Calculated properties

| Formula | Space group | System | Theory | Remark | E_surf [J/m2] |
|---|---|---|---|---|---|
| PtNiSi2 | Pmc21 | (010) surface, 17.3 Å film | AM05 | doubtful: it includes the strain energy of another functional's geometry | 2.43 |